* monoclinic HfO2(-111) fluorinated to 18.3 F atoms/nm², surface Hf atom (bonded to 3 O and 4 F, and to C of the adsorbate; 2.2 Å below the adsorbate-free surface's top heavy atom) beside intact adsorbed AlMe3, coverage 0.76 per nm²: r2SCAN ΔSCF on r2SCAN+rVV10 geometries (remark: its lab check passed, but had no case like this; the surface is metastable, as it has a lower form; partly dissociated, with a bond stretched by over 18%; at best metastable, as a reacted form is lower; a bond of the surface opens; less sure, as electrons probably drifted into a level that the hole pulls down; less sure for a transition metal in a compound) binding energy offset of the hafnium 4f7/2 photoemission peak from the substrate's own peak 0.55 eV, Hf 4f7/2 XPS shift due to final-state effects, measured from the substrate's own peak 0.06 eV